[DFT-r2SCAN] hexagonal HfCo₂Ga [P6₃/mmc, No. 194]: a = 4.024 angstrom, unit cell dimension c = 7.940 angstrom
[DFT-r2SCAN] orthorhombic Pd₇Ag₅ [Pmm2, No. 25], point defect Li(Pd) (site 1 of 5), substitution level 1/21: a = 2.806 angstrom, unit cell dimension b = 8.402 angstrom, unit cell dimension c = 8.017 angstrom, doped-site bond distance d_avg, averaged over the 12 nearest neighbours = 2.810 angstrom, atomic volume change ΔΩ/Ω0 = -0.201 %
[DFT-r2SCAN] hexagonal La₂GaAl₂Ge [P-6m2, No. 187]: a = 4.319 angstrom, unit cell dimension c = 8.959 angstrom, calculated density = 5.439 g/cm^3, average nearest-neighbor distance = 2.779 angstrom, shortest interatomic distance d_min = 2.494 angstrom
[r²SCAN+D3(BJ)] monoclinic CaCu₂Sb₂O₄Se₂ [C2/m, No. 12]: a = 5.271 angstrom, unit cell dimension b = 5.271 angstrom, unit cell dimension c = 13.04 angstrom
[DFT-r2SCAN] monoclinic pentavanadium octasulfide [C2/m, No. 12], point defect Lu(V) (site 3 of 3), substitution level 1/10: a = 11.36 angstrom, unit cell dimension b = 6.912 angstrom, unit cell dimension c = 8.075 angstrom, doped-site bond distance d_avg, averaged over the 6 nearest neighbours = 2.577 angstrom, atomic volume change ΔΩ/Ω0 = 5.861 %
[DFT-r2SCAN] ilmenite nickel titanate, point defect Nb(Ti), substitution level 1/8 (remark: not the ground state): a = 5.043 angstrom, unit cell dimension c = 13.79 angstrom, doped-site bond distance d_avg, averaged over the 6 nearest neighbours = 2.010 angstrom, atomic volume change ΔΩ/Ω0 = 1.203 %
[rVV10] 1T-vanadium disulfide, point defect Br(S), substitution level 1/18: a = 3.268 angstrom, unit cell dimension c = 5.856 angstrom, doped-site bond distance d_avg, averaged over the 3 nearest neighbours = 2.672 angstrom, atomic volume change ΔΩ/Ω0 = 2.236 %
[DFT-r2SCAN] rhombohedral MgTi₃Co₄ [R-3m, No. 166] (remark: doubtful): a = 4.212 angstrom, unit cell dimension c = 20.66 angstrom
[DFT-r2SCAN] tetragonal Pt₅PbSi [P4/mmm, No. 123], point defect Al(Si), substitution level 1/4: a = 4.000 angstrom, unit cell dimension c = 7.230 angstrom, doped-site bond distance d_avg, averaged over the 8 nearest neighbours = 2.496 angstrom, atomic volume change ΔΩ/Ω0 = 0.450 %
[DFT-r2SCAN] chalcopyrite copper gallium telluride, point defect Sb(Cu), substitution level 1/8: a = 6.117 angstrom, unit cell dimension c = 12.26 angstrom, doped-site bond distance d_avg, averaged over the 4 nearest neighbours = 3.011 angstrom, atomic volume change ΔΩ/Ω0 = 4.935 %
[r²SCAN+D3(BJ)] monoclinic Pt₂SSe₂Te [Cm, No. 8], point defect P(S) (site 1 of 2), substitution level 1/6: a = 12.13 angstrom, unit cell dimension b = 3.772 angstrom, unit cell dimension c = 12.46 angstrom, doped-site bond distance d_avg, averaged over the 3 nearest neighbours = 2.441 angstrom, atomic volume change ΔΩ/Ω0 = -1.715 %
[DFT-r2SCAN] trigonal WTi₅C₄Si₂ [P3m1, No. 156], point defect Ga(Si) (next to 6 Ti), substitution level 1/8: a = 3.074 angstrom, unit cell dimension c = 17.57 angstrom, doped-site bond distance d_avg, averaged over the 6 nearest neighbours = 2.734 angstrom, atomic volume change ΔΩ/Ω0 = 0.510 %
[DFT-r2SCAN] rhombohedral KBa₂TlI₆ [R3, No. 146]: a = 8.871 angstrom, unit cell dimension c = 23.14 angstrom
[DFT-PBEsol] TaNb₂Co₉, thin film exposing the (0001) face, ~12 Å thick, indexed on the ordered crystal's axes: a = 5.092 angstrom, average nearest-neighbor distance = 2.468 angstrom, thickness t measured between outermost atomic centres = 10.27 angstrom
[DFT-r2SCAN] monoclinic Y₁₅LuAs₂P₆Te₈ [Cm, No. 8]: a = 14.32 angstrom, unit cell dimension b = 8.271 angstrom, unit cell dimension c = 14.89 angstrom
[DFT-r2SCAN] monoclinic In₃Al₂P₃Sb₂ [Cm, No. 8]: a = 7.342 angstrom, unit cell dimension b = 4.239 angstrom, unit cell dimension c = 17.57 angstrom
[DFT-r2SCAN] hexagonal Mo₃RuN₄ [P-6m2, No. 187], point defect Nb(Mo) (site 1 of 4), 16.7% Nb-doped: a = 2.881 angstrom, unit cell dimension c = 22.50 angstrom, atomic volume change ΔΩ/Ω0 = 1.565 %
[DFT-PBEsol] orthorhombic Fe₃PtPd₂ [Pmmm, No. 47]: a = 2.676 angstrom, unit cell dimension b = 3.709 angstrom, unit cell dimension c = 8.028 angstrom, calculated density = 11.99 g/cm^3, average nearest-neighbor distance = 2.642 angstrom, shortest interatomic distance d_min = 2.639 angstrom
[DFT-r2SCAN] rhombohedral IrNiGe₂Si₂ [R-3m, No. 166]: a = 4.005 angstrom, unit cell dimension c = 19.73 angstrom
[DFT-PBEsol] LaCo2 [P6/mmm]: a = 3.879 angstrom, unit cell dimension c = 4.181 angstrom
[DFT-r2SCAN] monoclinic PtNiCu₃ [C2, No. 5], point defect Pd(Ni), substitution level 1/7: a = 4.435 angstrom, unit cell dimension b = 12.97 angstrom, unit cell dimension c = 2.659 angstrom, doped-site bond distance d_avg, averaged over the 12 nearest neighbours = 2.610 angstrom, atomic volume change ΔΩ/Ω0 = 1.139 %
[DFT-PBEsol] tetragonal CaAlSi [I4₁md, No. 109]: a = 4.203 angstrom, unit cell dimension c = 14.61 angstrom, calculated density = 2.449 g/cm^3, average nearest-neighbor distance = 2.681 angstrom, shortest interatomic distance d_min = 2.417 angstrom
[DFT-r2SCAN] orthorhombic perovskite potassium niobate: a = 3.966 angstrom, unit cell dimension b = 5.715 angstrom, unit cell dimension c = 5.742 angstrom [measured: a = 4.007 Å (perovskite, on the paper's own axes)]
[DFT-r2SCAN] MgPd3Au3 [P63/m], Cd substituting for Pd, 1 in 12: a = 7.513 angstrom, unit cell dimension c = 4.719 angstrom, doped-site bond distance d_avg, averaged over the 12 nearest neighbours = 2.881 angstrom, atomic volume change ΔΩ/Ω0 = 1.121 %
[DFT-r2SCAN] Ti3InN [Pm-3m], P substituting for N, 1 in 8: a = 4.231 angstrom, doped-site bond distance d_avg, averaged over the 6 nearest neighbours = 2.279 angstrom, atomic volume change ΔΩ/Ω0 = 3.612 %
[DFT-PBEsol] MoPd₅, thin film exposing the (10-10) face, approximately 8 Å in thickness, {11-20}-oriented with respect to the parent hexagonal axes: a = 4.434 angstrom, unit cell dimension b = 4.763 angstrom, average nearest-neighbor distance = 2.674 angstrom, thickness t measured between outermost atomic centres = 6.752 angstrom
[DFT-PBEsol] rhombohedral FeCo₃Ni₄ [R3m, No. 160]: a = 2.449 angstrom, unit cell dimension c = 48.40 angstrom, calculated density = 9.262 g/cm^3, average nearest-neighbor distance = 2.445 angstrom, shortest interatomic distance d_min = 2.441 angstrom
[DFT-r2SCAN] titanium disulfide, point defect Bi(S) in a sheet, substitution level 1/24: a = 3.414 angstrom, thickness t measured between outermost atomic centres = 3.642 angstrom, relative variation of the area per atom = -0.559 %
[DFT-r2SCAN] rhombohedral Zn₇S₆Te [R3m, No. 160]: a = 3.886 angstrom, unit cell dimension c = 66.65 angstrom
[DFT-r2SCAN] HfPd6Al [P4/mmm], Ag substituting for Pd (next to 4 Hf and 8 Pd), 1 in 24: a = 3.968 angstrom, unit cell dimension c = 7.737 angstrom, doped-site bond distance d_avg, averaged over the 12 nearest neighbours = 2.820 angstrom, atomic volume change ΔΩ/Ω0 = 0.445 %
[DFT-r2SCAN] cubic TaNi₄Cu [F-43m, No. 216], point defect Fe(Ni), substitution level 1/16: a = 6.570 angstrom, doped-site bond distance d_avg, averaged over the 6 nearest neighbours = 2.300 angstrom, atomic volume change ΔΩ/Ω0 = 0.782 %
[DFT-PBEsol] tetragonal TiIrRhGa [I-4m2, No. 119], point defect Cr(Ti), substitution level 1/8: a = 4.055 angstrom, unit cell dimension c = 6.767 angstrom, doped-site bond distance d_avg, averaged over the 12 nearest neighbours = 2.698 angstrom, atomic volume change ΔΩ/Ω0 = -0.520 %